First-principles data

Rh(111) (clean surface), ordered monolayer of the carboxylic acid C5H10O2 (R-COOH → RCOO* + ½ H2, R = butyl), packing density 4.6 molecules/nm², 2 per supercell; rev-vdW-DF2 (remark: this kind of calculation missed its lab check; such tilts were far too large); avg. tail tilt vs. surface normal: 48.5 degrees
clean rutile TiO2 (110) surface, ordered monolayer of the carboxylic acid C12H24O3 (R-COOH → RCOO* + H*, R = 11-hydroxyundecyl, H* on a surface anion), packing density 3.49 molecules/nm², 2 per supercell; rev-vdW-DF2 (remark: this kind of calculation missed its lab check; sensitive to the slab's thickness; such tilts were far too large); avg. tail tilt vs. surface normal: 51 degrees
Ti(0001) (clean surface), ordered monolayer of the amine C4H11N (R-NH2 → RNH2*, R = butyl), packing density 3.85 molecules/nm², 2 per supercell; rev-vdW-DF2 (remark: this kind of calculation missed its lab check; r2SCAN+rVV10's magnetism here may be an artefact; such tilts were far too large; without spin, though the layer may be magnetic); avg. tail tilt vs. surface normal: 57.5 degrees
Ir(111) (clean surface), ordered monolayer of the thiol C11H22S (R-SH → RS* + ½ H2, R = undec-10-enyl), packing density 4.49 molecules/nm², 2 per supercell; rev-vdW-DF2 (remark: this kind of calculation missed its lab check; such tilts were far too large); avg. tail tilt vs. surface normal: 38.5 degrees